Relaxed structures from a DFT study of these cases:
- MoCl5 adsorbed on a full inhibitor layer of aniline (bound by aniline → C6H6N* + ½ H2; 3.0 per nm²) on bare Rh(111)
- the reaction MoCl5 → MoCl4* + Cl* at a full inhibitor layer of aniline (bound by aniline → C6H6N* + ½ H2; 3.0 per nm²) on bare Rh(111)
- the reaction [C6H6N]* + MoCl5 → Cl* + [C6H6N]MoCl4 at a full inhibitor layer of aniline (bound by aniline → C6H6N* + ½ H2; 3.0 per nm²) on bare Rh(111)
- MoCl5 adsorbed on a full inhibitor layer of aniline (bound by aniline → C6H6N* + ½ H2; 3.0 per nm²), less one molecule per cell, on bare Rh(111)
- the reaction MoCl5 → MoCl4* + Cl* at a full inhibitor layer of aniline (bound by aniline → C6H6N* + ½ H2; 3.0 per nm²), less one molecule per cell, on bare Rh(111)

They can include metastable forms and reference structures, such as a clean host or a free molecule. Learned potentials proposed many of the starting structures, and made any amorphous part.

A slab (C18Cl5H18MoN3Rh64, net moment 8.9 μB), relaxed in r2SCAN+rVV10 with the first 32 atoms held:
109
Lattice="10.7142 0 0 -5.3571 9.2788 0 0 0 27.5" pbc="T T F"
Rh 0 1.546 6
Rh 2.679 1.546 6
Rh 5.357 1.546 6
Rh 8.036 1.546 6
Rh -1.339 3.866 6
Rh 1.339 3.866 6
Rh 4.018 3.866 6
Rh 6.696 3.866 6
Rh -2.679 6.186 6
Rh 0 6.186 6
Rh 2.679 6.186 6
Rh 5.357 6.186 6
Rh -4.018 8.506 6
Rh -1.339 8.506 6
Rh 1.339 8.506 6
Rh 4.018 8.506 6
Rh 1.339 0.773 8.187
Rh 4.018 0.773 8.187
Rh 6.696 0.773 8.187
Rh 9.375 0.773 8.187
Rh 0 3.093 8.187
Rh 2.679 3.093 8.187
Rh 5.357 3.093 8.187
Rh 8.036 3.093 8.187
Rh -1.339 5.413 8.187
Rh 1.339 5.413 8.187
Rh 4.018 5.413 8.187
Rh 6.696 5.413 8.187
Rh -2.679 7.732 8.187
Rh 0 7.732 8.187
Rh 2.679 7.732 8.187
Rh 5.357 7.732 8.187
Rh 2.676 0.01 10.329
Rh 10.688 0.007 10.318
Rh 1.317 2.327 10.308
Rh 4.026 2.333 10.33
Rh 6.694 2.325 10.347
Rh -0.012 4.649 10.333
Rh 2.674 4.656 10.346
Rh -1.333 6.967 10.335
Rh 6.689 6.954 10.336
Rh 9.333 2.334 10.414
Rh -2.675 4.64 10.379
Rh 5.341 4.641 10.389
Rh 4.012 6.942 10.394
Rh 1.347 6.974 10.362
Rh -0.018 9.268 10.38
Rh 2.679 9.277 10.365
Rh -0.033 1.565 12.448
Rh 2.698 1.574 12.422
Rh 0.004 6.241 12.439
Rh 5.325 1.565 12.468
Rh 6.718 3.835 12.509
Rh 1.314 3.85 12.486
Rh -2.629 6.154 12.503
Rh 4.088 8.496 12.525
Rh -4.018 8.603 12.474
Rh 5.438 6.182 12.564
Rh 1.334 8.54 12.572
Rh 8.003 1.518 12.665
Rh -1.31 3.853 12.749
Rh 4.032 3.876 12.662
Rh 2.665 6.206 12.667
Rh -1.38 8.515 12.664
N 7.333 0.272 14.26
C 1.609 3.262 14.499
C 0.881 4.483 14.526
C -3.075 6.311 14.548
C 6.232 6.693 14.527
C 5.942 8.117 14.51
N 4.63 8.537 14.535
H 2.784 8.994 14.54
C -3.69 9.067 14.543
C 3.043 3.232 14.594
C 1.624 5.739 14.605
C -2.02 7.29 14.621
C 3.771 4.445 14.719
C 3.047 5.711 14.723
C -2.303 8.675 14.658
H 5.526 2.178 14.795
H 1.038 2.408 14.837
N -0.493 4.362 14.768
H 9.971 0.231 14.862
H 1.401 0.778 14.879
H 3.486 2.309 14.936
H -0.872 5.294 14.899
H -2.878 5.351 15.008
H 1.099 6.604 15.004
H -1.064 6.999 15.032
H 3.74 0.048 15.186
H 4.742 4.405 15.202
H 5.583 6.099 15.163
H 3.536 6.575 15.161
C 6.556 0.418 15.423
C 5.615 1.432 15.587
Cl 7.714 3.387 16.107
H 2.209 8.058 16.39
C 1.433 8.811 16.486
Cl -0.384 1.442 16.72
C 4.908 1.546 16.779
H 4.21 2.363 16.927
Mo -0.946 3.729 17.122
Cl 1.309 4.187 17.463
Cl -1.407 6.035 17.453
C 0.704 8.907 17.658
C 5.115 0.638 17.81
H 0.882 8.199 18.457
H 4.557 0.731 18.732
Cl -1.564 3.249 19.235

A slab (C18Cl5H18MoN3Rh64, net moment 9.3 μB), relaxed in r2SCAN+rVV10 with the first 32 atoms held:
109
Lattice="10.7142 0 0 -5.3571 9.2788 0 0 0 27.5" pbc="T T F"
Rh 0 1.546 6
Rh 2.679 1.546 6
Rh 5.357 1.546 6
Rh 8.036 1.546 6
Rh -1.339 3.866 6
Rh 1.339 3.866 6
Rh 4.018 3.866 6
Rh 6.696 3.866 6
Rh -2.679 6.186 6
Rh 0 6.186 6
Rh 2.679 6.186 6
Rh 5.357 6.186 6
Rh -4.018 8.506 6
Rh -1.339 8.506 6
Rh 1.339 8.506 6
Rh 4.018 8.506 6
Rh 1.339 0.773 8.187
Rh 4.018 0.773 8.187
Rh 6.696 0.773 8.187
Rh 9.375 0.773 8.187
Rh 0 3.093 8.187
Rh 2.679 3.093 8.187
Rh 5.357 3.093 8.187
Rh 8.036 3.093 8.187
Rh -1.339 5.413 8.187
Rh 1.339 5.413 8.187
Rh 4.018 5.413 8.187
Rh 6.696 5.413 8.187
Rh -2.679 7.732 8.187
Rh 0 7.732 8.187
Rh 2.679 7.732 8.187
Rh 5.357 7.732 8.187
Rh 2.676 0.009 10.338
Rh 10.687 0.007 10.317
Rh 1.323 2.323 10.305
Rh 4.026 2.332 10.332
Rh 6.688 2.324 10.344
Rh -0.007 4.65 10.307
Rh 2.682 4.671 10.34
Rh 6.69 6.962 10.338
Rh 9.332 2.326 10.393
Rh 5.332 4.648 10.386
Rh 8.028 4.644 10.354
Rh -1.342 6.966 10.355
Rh 1.33 6.973 10.407
Rh 4.015 6.955 10.39
Rh -0.028 9.262 10.399
Rh 2.668 9.27 10.364
Rh -0.034 1.569 12.436
Rh 2.706 1.569 12.433
Rh 5.32 1.568 12.477
Rh 1.37 3.843 12.452
Rh 6.702 3.846 12.492
Rh -2.681 6.173 12.499
Rh -0.047 6.19 12.509
Rh 4.087 8.512 12.544
Rh -4.02 8.61 12.497
Rh 8.006 1.534 12.643
Rh -1.31 3.854 12.611
Rh 5.431 6.196 12.583
Rh 1.324 8.553 12.581
Rh 4.034 3.873 12.677
Rh 2.679 6.231 12.666
Rh -1.386 8.506 12.758
N -0.421 4.907 14.147
N 7.342 0.352 14.253
C 0.958 4.689 14.379
C 1.544 3.394 14.508
C 6.265 6.754 14.542
C 5.954 8.179 14.538
C 2.981 3.276 14.645
C 1.776 5.871 14.606
C -3.027 6.391 14.57
N 4.637 8.589 14.577
H 2.751 9.032 14.566
C -3.693 9.146 14.561
C 3.797 4.439 14.733
C -1.992 7.402 14.728
C -2.304 8.777 14.745
H 0.903 2.575 14.801
H 6.036 2.624 14.841
C 3.173 5.751 14.752
H 9.976 0.29 14.879
H 1.376 0.863 14.868
H 3.374 2.342 15.028
H -0.934 5.166 14.996
H -2.826 5.432 15.043
H 1.255 6.752 14.959
H 4.771 4.344 15.197
H 5.629 6.143 15.175
H 3.709 6.589 15.181
H -1.056 7.104 15.176
H 3.712 0.178 15.275
C 6.559 0.626 15.396
C 5.896 1.839 15.585
Cl -1.379 2.468 16.063
H 1.737 8.033 16.325
C 1.15 8.94 16.414
C 5.158 2.055 16.746
H 4.666 3.004 16.916
Cl -1.018 5.412 17.382
C 0.379 9.144 17.546
C 5.049 1.064 17.714
Cl 1.166 1.176 17.653
Mo 0.017 3.25 17.727
Cl 2.033 4.33 17.708
H 0.329 8.369 18.301
H 4.447 1.236 18.596
Cl -0.838 2.991 19.764

A slab (C18H18N3Rh64, net moment 7.3 μB), relaxed in r2SCAN+rVV10 with the first 32 atoms held:
103
Lattice="10.7142 0 0 -5.3571 9.2788 0 0 0 27.5" pbc="T T F"
Rh 0 1.546 6
Rh 2.679 1.546 6
Rh 5.357 1.546 6
Rh 8.036 1.546 6
Rh -1.339 3.866 6
Rh 1.339 3.866 6
Rh 4.018 3.866 6
Rh 6.696 3.866 6
Rh -2.679 6.186 6
Rh 0 6.186 6
Rh 2.679 6.186 6
Rh 5.357 6.186 6
Rh -4.018 8.506 6
Rh -1.339 8.506 6
Rh 1.339 8.506 6
Rh 4.018 8.506 6
Rh 1.339 0.773 8.187
Rh 4.018 0.773 8.187
Rh 6.696 0.773 8.187
Rh 9.375 0.773 8.187
Rh 0 3.093 8.187
Rh 2.679 3.093 8.187
Rh 5.357 3.093 8.187
Rh 8.036 3.093 8.187
Rh -1.339 5.413 8.187
Rh 1.339 5.413 8.187
Rh 4.018 5.413 8.187
Rh 6.696 5.413 8.187
Rh -2.679 7.732 8.187
Rh 0 7.732 8.187
Rh 2.679 7.732 8.187
Rh 5.357 7.732 8.187
Rh 2.677 0.009 10.333
Rh 10.693 0.007 10.313
Rh 1.328 2.327 10.306
Rh 4.025 2.334 10.33
Rh 6.688 2.325 10.34
Rh -0.005 4.647 10.31
Rh 2.681 4.666 10.343
Rh 6.69 6.964 10.336
Rh 9.331 2.329 10.393
Rh 5.331 4.647 10.389
Rh 8.027 4.644 10.351
Rh -1.341 6.968 10.353
Rh 1.329 6.974 10.41
Rh 4.015 6.951 10.393
Rh -0.028 9.261 10.394
Rh 2.672 9.269 10.363
Rh -0.03 1.567 12.427
Rh 2.71 1.568 12.428
Rh 5.324 1.567 12.465
Rh 1.37 3.839 12.478
Rh 6.7 3.845 12.49
Rh -2.678 6.169 12.49
Rh -0.04 6.178 12.5
Rh 4.09 8.508 12.536
Rh -4.016 8.612 12.502
Rh 8.012 1.532 12.633
Rh -1.313 3.844 12.616
Rh 5.442 6.202 12.589
Rh 1.318 8.551 12.575
Rh 4.035 3.871 12.7
Rh 2.682 6.231 12.683
Rh -1.383 8.495 12.779
N -0.422 4.892 14.175
N 7.366 0.358 14.262
C 0.961 4.707 14.409
C 1.549 3.415 14.547
C 6.289 6.774 14.539
C 5.974 8.199 14.544
H 2.772 9.014 14.533
C 1.78 5.895 14.616
C -2.996 6.418 14.552
N 4.652 8.603 14.594
C -3.676 9.169 14.565
C 2.99 3.294 14.672
C 3.806 4.459 14.748
C -1.959 7.437 14.715
C -2.282 8.813 14.744
H 10 0.326 14.802
H 1.393 0.898 14.834
H 0.899 2.602 14.843
H 5.94 2.565 14.801
C 3.182 5.773 14.758
H 1.268 6.793 14.945
H 3.39 2.355 15.035
H -0.944 5.273 14.956
H -2.799 5.45 15.01
H 4.789 4.371 15.197
H 5.659 6.156 15.173
H 3.726 6.617 15.166
H -1.014 7.151 15.158
H 3.736 0.22 15.265
C 6.664 0.657 15.439
C 5.94 1.839 15.615
H 2 8.146 16.412
C 1.388 9.035 16.516
C 5.288 2.089 16.818
H 4.745 3.017 16.951
C 6.079 0.005 17.704
C 5.338 1.173 17.862
H 0.798 8.573 18.519
H 4.827 1.378 18.794

A slab (C18H18N3Rh64, net moment 7.2 μB), relaxed in r2SCAN+rVV10 with the first 32 atoms held:
103
Lattice="10.7142 0 0 -5.3571 9.2788 0 0 0 27.5" pbc="T T F"
Rh 0 1.546 6
Rh 2.679 1.546 6
Rh 5.357 1.546 6
Rh 8.036 1.546 6
Rh -1.339 3.866 6
Rh 1.339 3.866 6
Rh 4.018 3.866 6
Rh 6.696 3.866 6
Rh -2.679 6.186 6
Rh 0 6.186 6
Rh 2.679 6.186 6
Rh 5.357 6.186 6
Rh -4.018 8.506 6
Rh -1.339 8.506 6
Rh 1.339 8.506 6
Rh 4.018 8.506 6
Rh 1.339 0.773 8.187
Rh 4.018 0.773 8.187
Rh 6.696 0.773 8.187
Rh 9.375 0.773 8.187
Rh 0 3.093 8.187
Rh 2.679 3.093 8.187
Rh 5.357 3.093 8.187
Rh 8.036 3.093 8.187
Rh -1.339 5.413 8.187
Rh 1.339 5.413 8.187
Rh 4.018 5.413 8.187
Rh 6.696 5.413 8.187
Rh -2.679 7.732 8.187
Rh 0 7.732 8.187
Rh 2.679 7.732 8.187
Rh 5.357 7.732 8.187
Rh 2.681 0.001 10.333
Rh 1.323 2.326 10.302
Rh 4.025 2.335 10.327
Rh 6.694 2.329 10.34
Rh -0.014 4.65 10.33
Rh 2.669 4.657 10.347
Rh 6.694 6.947 10.346
Rh 5.345 9.272 10.319
Rh 9.341 2.324 10.38
Rh -2.672 4.647 10.383
Rh 5.336 4.642 10.386
Rh 4.007 6.94 10.407
Rh -1.335 6.96 10.358
Rh 1.338 6.978 10.374
Rh -0.011 9.276 10.368
Rh 2.685 9.271 10.359
Rh -0.024 1.544 12.421
Rh 2.701 1.561 12.42
Rh 5.321 1.572 12.461
Rh 1.316 3.825 12.485
Rh 6.696 3.843 12.492
Rh 0.007 6.241 12.468
Rh 4.092 8.505 12.548
Rh -4.003 8.577 12.503
Rh 8.013 1.525 12.615
Rh -1.336 3.835 12.638
Rh -2.626 6.158 12.639
Rh 2.662 6.203 12.644
Rh 5.409 6.187 12.571
Rh -1.369 8.527 12.62
Rh 1.335 8.557 12.578
Rh 4.014 3.873 12.694
N 7.369 0.369 14.242
C 1.575 3.146 14.495
C 0.736 4.309 14.506
C 5.94 8.114 14.545
C 3.007 3.216 14.629
N -0.632 4.06 14.576
C 1.39 5.614 14.587
C 6.017 6.655 14.568
C -2.243 8.324 14.624
N 4.672 8.665 14.593
C -3.574 8.906 14.574
H 2.781 9.049 14.555
C 3.632 4.489 14.719
C 2.819 5.706 14.708
C -3.363 6.072 14.666
C -2.191 6.883 14.681
H 10.11 0.389 14.78
H 1.053 2.238 14.767
H 1.69 0.652 14.905
H 6.231 2.722 14.853
H 0.802 6.467 14.918
H 3.529 2.345 15.009
H -1.12 4.839 14.994
H 7.418 5.059 15.056
H -1.266 6.487 15.076
H 4.597 4.531 15.206
H 5.257 6.208 15.197
H 3.234 6.592 15.182
H -1.476 8.868 15.176
C 6.606 0.683 15.382
C 6.06 1.949 15.602
H 1.558 8.011 16.229
C 1.098 8.982 16.377
C 5.369 2.217 16.779
H 4.969 3.209 16.951
C 0.393 9.252 17.538
C 5.194 1.233 17.744
H 0.285 8.478 18.289
H 4.652 1.451 18.655

A slab (C18Cl5H18MoN3Rh64, net moment 9.1 μB), relaxed in r2SCAN+rVV10 with the first 32 atoms held:
109
Lattice="10.7142 0 0 -5.3571 9.2788 0 0 0 27.5" pbc="T T F"
Rh 0 1.546 6
Rh 2.679 1.546 6
Rh 5.357 1.546 6
Rh 8.036 1.546 6
Rh -1.339 3.866 6
Rh 1.339 3.866 6
Rh 4.018 3.866 6
Rh 6.696 3.866 6
Rh -2.679 6.186 6
Rh 0 6.186 6
Rh 2.679 6.186 6
Rh 5.357 6.186 6
Rh -4.018 8.506 6
Rh -1.339 8.506 6
Rh 1.339 8.506 6
Rh 4.018 8.506 6
Rh 1.339 0.773 8.187
Rh 4.018 0.773 8.187
Rh 6.696 0.773 8.187
Rh 9.375 0.773 8.187
Rh 0 3.093 8.187
Rh 2.679 3.093 8.187
Rh 5.357 3.093 8.187
Rh 8.036 3.093 8.187
Rh -1.339 5.413 8.187
Rh 1.339 5.413 8.187
Rh 4.018 5.413 8.187
Rh 6.696 5.413 8.187
Rh -2.679 7.732 8.187
Rh 0 7.732 8.187
Rh 2.679 7.732 8.187
Rh 5.357 7.732 8.187
Rh 2.684 0.013 10.333
Rh 10.705 0.004 10.315
Rh 1.328 2.344 10.332
Rh 4.025 2.332 10.329
Rh 6.69 2.311 10.334
Rh 9.34 2.302 10.344
Rh 8.025 4.648 10.327
Rh -1.329 6.97 10.341
Rh 6.689 6.97 10.336
Rh 8.042 0.002 10.399
Rh -0.009 4.643 10.364
Rh 5.353 4.64 10.393
Rh 2.675 4.652 10.367
Rh 4.023 6.945 10.392
Rh 1.356 6.966 10.368
Rh -0.017 9.259 10.379
Rh -0.009 1.571 12.434
Rh 2.693 1.588 12.431
Rh 5.31 1.545 12.458
Rh -1.341 3.866 12.469
Rh 6.683 3.855 12.494
Rh -2.639 6.183 12.483
Rh 0 6.21 12.462
Rh 4.122 8.492 12.543
Rh -3.995 8.612 12.497
Rh 4.037 3.861 12.644
Rh 5.449 6.199 12.565
Rh 1.305 8.489 12.564
Rh 8.017 1.403 12.748
Rh 1.268 3.873 12.662
Rh 2.676 6.192 12.677
Rh -1.363 8.509 12.739
N 7.345 0.077 14.289
Cl 8.08 3.174 14.35
C -2.892 6.438 14.549
C 6.396 6.766 14.529
C -4.671 8.177 14.537
H 2.788 8.77 14.539
C 3.226 3.268 14.618
C 1.786 3.356 14.649
N 4.714 8.558 14.574
C -3.623 9.16 14.565
C 4.001 4.456 14.695
C 1.914 5.834 14.693
C 3.335 5.75 14.705
C -1.87 7.457 14.696
C -2.222 8.825 14.728
H 5.663 2.113 14.785
C 1.137 4.608 14.786
H 10.023 0.255 14.882
H 1.424 0.873 14.863
H 3.658 2.336 14.952
H 1.228 2.523 15.049
H -2.68 5.497 15.041
H 5.002 4.386 15.109
H 5.781 6.119 15.146
H 3.874 6.615 15.071
H 1.439 6.725 15.089
H -0.923 7.172 15.142
H 3.781 0.243 15.249
H -0.803 5.18 15.158
C 6.706 0.39 15.502
C 5.838 1.472 15.648
N -0.046 4.63 15.551
H 2.368 8.078 16.546
C 1.647 8.884 16.628
C 5.267 1.756 16.88
H 4.612 2.611 16.996
Cl -0.825 1.687 17.167
Mo -0.275 3.93 17.331
Cl -2.579 4.502 17.326
Cl 2.01 3.303 17.631
C 1.048 9.151 17.849
C 5.535 0.948 17.98
H 1.277 8.523 18.7
H 5.081 1.174 18.936
Cl 0.06 5.517 18.937

A slab (C18Cl5H18MoN3Rh64, net moment 9 μB), relaxed in r2SCAN+rVV10 with the first 32 atoms held:
109
Lattice="10.7142 0 0 -5.3571 9.2788 0 0 0 27.5" pbc="T T F"
Rh 0 1.546 6
Rh 2.679 1.546 6
Rh 5.357 1.546 6
Rh 8.036 1.546 6
Rh -1.339 3.866 6
Rh 1.339 3.866 6
Rh 4.018 3.866 6
Rh 6.696 3.866 6
Rh -2.679 6.186 6
Rh 0 6.186 6
Rh 2.679 6.186 6
Rh 5.357 6.186 6
Rh -4.018 8.506 6
Rh -1.339 8.506 6
Rh 1.339 8.506 6
Rh 4.018 8.506 6
Rh 1.339 0.773 8.187
Rh 4.018 0.773 8.187
Rh 6.696 0.773 8.187
Rh 9.375 0.773 8.187
Rh 0 3.093 8.187
Rh 2.679 3.093 8.187
Rh 5.357 3.093 8.187
Rh 8.036 3.093 8.187
Rh -1.339 5.413 8.187
Rh 1.339 5.413 8.187
Rh 4.018 5.413 8.187
Rh 6.696 5.413 8.187
Rh -2.679 7.732 8.187
Rh 0 7.732 8.187
Rh 2.679 7.732 8.187
Rh 5.357 7.732 8.187
Rh 2.691 0.005 10.324
Rh 10.709 0.006 10.318
Rh 1.331 2.338 10.331
Rh 4.026 2.324 10.326
Rh 6.696 2.307 10.329
Rh -2.684 4.656 10.343
Rh 6.686 6.971 10.329
Rh 8.05 0.005 10.402
Rh 9.345 2.306 10.351
Rh -0.01 4.646 10.372
Rh 2.669 4.648 10.362
Rh 5.35 4.628 10.366
Rh 4.008 6.947 10.368
Rh -1.34 6.96 10.365
Rh 1.346 6.964 10.385
Rh -0.003 9.257 10.373
Rh -0.008 1.564 12.444
Rh 2.698 1.566 12.427
Rh 5.332 1.546 12.45
Rh -1.337 3.877 12.483
Rh 6.676 3.858 12.484
Rh -0.003 6.193 12.486
Rh 5.366 6.156 12.45
Rh -3.983 8.594 12.491
Rh 4.02 3.834 12.634
Rh 1.294 3.853 12.584
Rh -2.704 6.199 12.583
Rh 1.34 8.503 12.577
Rh 4.149 8.47 12.562
Rh 8.041 1.423 12.747
Rh 2.669 6.189 12.697
Rh -1.318 8.512 12.703
N 7.407 0.126 14.302
Cl 8.068 3.281 14.37
C 6.791 6.778 14.549
C -4.466 8.135 14.51
H 2.849 8.822 14.55
C -3.522 9.222 14.543
C 3.113 3.303 14.593
N 4.881 8.403 14.566
C 1.674 3.517 14.666
C 4.016 4.398 14.682
C 3.474 5.742 14.676
C 2.062 5.96 14.749
C -2.511 6.563 14.67
C -1.591 7.684 14.71
C -2.102 9.003 14.683
H 5.587 2.065 14.754
H 10.138 0.079 14.927
H 1.436 0.9 14.854
H 3.459 2.326 14.899
H 6.152 5.984 14.922
C 1.204 4.816 15.012
H 4.101 6.568 14.992
H 3.855 0.498 15.137
H 1.074 2.708 15.061
H 5.006 4.242 15.104
H -2.19 5.642 15.137
H 1.714 6.902 15.158
H -0.616 7.547 15.161
C 6.786 0.462 15.519
C 5.83 1.472 15.638
N 0.115 5.018 15.788
H -0.024 6.01 15.963
Cl -0.456 1.827 16.594
H 2.617 8.311 16.612
C 1.815 9.041 16.673
C 5.234 1.733 16.864
H 4.503 2.529 16.954
Mo -0.663 4.106 17.4
Cl 7.819 3.754 17.693
C 6.557 0.011 17.889
C 5.575 0.989 17.987
Cl -0.967 6.373 18.104
H 1.491 8.719 18.761
H 5.099 1.192 18.938
Cl 0.855 3.7 19.017

A slab (C18H18N3Rh64, net moment 5.9 μB), relaxed in r2SCAN+rVV10 with the first 32 atoms held:
103
Lattice="10.7142 0 0 -5.3571 9.2788 0 0 0 27.5" pbc="T T F"
Rh 0 1.546 6
Rh 2.679 1.546 6
Rh 5.357 1.546 6
Rh 8.036 1.546 6
Rh -1.339 3.866 6
Rh 1.339 3.866 6
Rh 4.018 3.866 6
Rh 6.696 3.866 6
Rh -2.679 6.186 6
Rh 0 6.186 6
Rh 2.679 6.186 6
Rh 5.357 6.186 6
Rh -4.018 8.506 6
Rh -1.339 8.506 6
Rh 1.339 8.506 6
Rh 4.018 8.506 6
Rh 1.339 0.773 8.187
Rh 4.018 0.773 8.187
Rh 6.696 0.773 8.187
Rh 9.375 0.773 8.187
Rh 0 3.093 8.187
Rh 2.679 3.093 8.187
Rh 5.357 3.093 8.187
Rh 8.036 3.093 8.187
Rh -1.339 5.413 8.187
Rh 1.339 5.413 8.187
Rh 4.018 5.413 8.187
Rh 6.696 5.413 8.187
Rh -2.679 7.732 8.187
Rh 0 7.732 8.187
Rh 2.679 7.732 8.187
Rh 5.357 7.732 8.187
Rh 2.689 0.009 10.334
Rh 1.337 2.333 10.329
Rh 6.681 2.32 10.341
Rh 9.357 2.324 10.316
Rh 8.02 4.663 10.349
Rh 1.349 6.957 10.323
Rh 6.69 6.961 10.348
Rh 5.345 9.276 10.326
Rh 4.018 2.341 10.359
Rh 2.671 4.636 10.352
Rh 5.331 4.648 10.381
Rh -0.008 4.661 10.356
Rh -1.345 6.969 10.352
Rh 4.03 6.962 10.377
Rh 0.005 9.265 10.386
Rh 2.672 9.252 10.4
Rh -0.055 1.58 12.432
Rh 2.691 1.574 12.446
Rh 5.371 1.541 12.502
Rh 7.999 1.543 12.493
Rh -1.387 3.841 12.466
Rh 6.696 3.831 12.486
Rh -0.008 6.239 12.481
Rh 2.745 6.153 12.514
Rh -4.017 8.593 12.5
Rh 1.259 3.834 12.63
Rh -2.645 6.151 12.632
Rh 5.412 6.211 12.571
Rh -1.388 8.539 12.587
Rh 4.039 8.56 12.625
Rh 4.025 3.847 12.744
Rh 1.358 8.449 12.655
N 0.871 7.089 14.193
C 1.648 5.921 14.428
C -4.729 8.196 14.536
C 0.937 4.651 14.576
C 3.061 5.93 14.61
C 6.01 6.733 14.566
C -2.191 8.264 14.607
N 4.719 8.753 14.605
C -3.49 8.929 14.565
C 1.644 3.428 14.706
C -3.418 6.076 14.664
C -2.209 6.812 14.669
H 10.131 0.473 14.815
C 3.091 3.421 14.751
C 3.779 4.659 14.754
H 1.831 0.694 14.862
H -0.104 4.687 14.877
H 3.509 6.862 14.936
H 7.309 5.057 15.043
H 0.36 7.42 15.044
H 1.104 2.571 15.093
H -1.327 6.327 15.056
H 3.589 2.545 15.154
H 4.758 4.661 15.212
H 5.247 6.338 15.217
H -1.402 8.756 15.177
H 1.295 8.137 16.839
N 0.396 7.651 16.867
H -1.532 5.988 17.354
C 0.58 6.421 17.373
C -0.552 5.57 17.55
H 2.731 6.506 17.598
C 1.856 5.872 17.702
C -0.405 4.263 17.965
H -1.282 3.638 18.088
C 1.987 4.561 18.11
C 0.863 3.738 18.235
H 2.971 4.164 18.336
H 0.973 2.71 18.557

A slab (C18Cl5H18MoN3Rh64, net moment 8.5 μB), relaxed in r2SCAN+rVV10 with the first 32 atoms held:
109
Lattice="10.7142 0 0 -5.3571 9.2788 0 0 0 27.5" pbc="T T F"
Rh 0 1.546 6
Rh 2.679 1.546 6
Rh 5.357 1.546 6
Rh 8.036 1.546 6
Rh -1.339 3.866 6
Rh 1.339 3.866 6
Rh 4.018 3.866 6
Rh 6.696 3.866 6
Rh -2.679 6.186 6
Rh 0 6.186 6
Rh 2.679 6.186 6
Rh 5.357 6.186 6
Rh -4.018 8.506 6
Rh -1.339 8.506 6
Rh 1.339 8.506 6
Rh 4.018 8.506 6
Rh 1.339 0.773 8.187
Rh 4.018 0.773 8.187
Rh 6.696 0.773 8.187
Rh 9.375 0.773 8.187
Rh 0 3.093 8.187
Rh 2.679 3.093 8.187
Rh 5.357 3.093 8.187
Rh 8.036 3.093 8.187
Rh -1.339 5.413 8.187
Rh 1.339 5.413 8.187
Rh 4.018 5.413 8.187
Rh 6.696 5.413 8.187
Rh -2.679 7.732 8.187
Rh 0 7.732 8.187
Rh 2.679 7.732 8.187
Rh 5.357 7.732 8.187
Rh 2.687 0.004 10.341
Rh -1.344 2.331 10.306
Rh 1.347 2.33 10.322
Rh -2.688 4.657 10.337
Rh 6.69 6.959 10.337
Rh 5.354 9.272 10.323
Rh 8.044 0.01 10.379
Rh 4.032 2.327 10.373
Rh 6.684 2.324 10.364
Rh 2.67 4.639 10.357
Rh 5.334 4.633 10.371
Rh -0.004 4.657 10.368
Rh -1.338 6.961 10.373
Rh 1.35 6.961 10.351
Rh 4.023 6.958 10.377
Rh -0.012 9.275 10.366
Rh -0.017 1.556 12.41
Rh 2.685 1.56 12.445
Rh 8.044 1.562 12.522
Rh -1.365 3.865 12.46
Rh 6.671 3.858 12.468
Rh 2.715 6.182 12.525
Rh 5.372 6.208 12.533
Rh 1.358 8.527 12.468
Rh -4.01 8.572 12.51
Rh 5.368 1.537 12.587
Rh 1.264 3.825 12.617
Rh -2.66 6.15 12.579
Rh 0.028 6.263 12.569
Rh -1.383 8.502 12.587
Rh 4.023 8.537 12.619
Rh 4.002 3.856 12.713
C 5.876 6.67 14.534
C 5.93 8.127 14.534
C 0.83 4.317 14.643
C 1.415 5.638 14.612
C 2.848 5.775 14.622
C 7.118 5.939 14.59
N 0.534 6.663 14.576
C -2.265 8.043 14.627
N 4.697 8.74 14.576
C -3.508 8.789 14.597
Cl 8.568 2.399 14.741
C 1.643 3.161 14.659
C 3.08 3.278 14.711
C 3.665 4.567 14.733
C -2.352 6.6 14.665
H 1.007 7.561 14.715
H 10.126 0.455 14.803
H 1.887 0.541 14.931
H -0.209 4.245 14.943
H 7.07 4.909 14.926
Cl 5.661 0.944 15.031
H 1.169 2.237 14.967
H -1.491 6.073 15.044
H 3.232 6.709 15.022
H 3.66 2.449 15.103
H -1.418 8.498 15.134
H 4.633 4.614 15.211
H 5.079 6.295 15.156
Mo 7.232 1.701 16.856
Cl 6.212 3.883 16.892
H 9.133 0.04 16.994
N 2.762 9.216 16.994
H 0.301 8.168 17.147
C 2.434 7.925 17.336
C 1.099 7.484 17.397
H 4.495 7.352 17.629
C 3.464 7.014 17.662
H -0.217 5.85 17.818
C 0.815 6.181 17.773
Cl 9.099 2.564 17.974
C 3.168 5.716 18.031
C 1.839 5.291 18.084
H 3.971 5.03 18.273
H 1.603 4.275 18.377
Cl 5.832 1.133 18.583
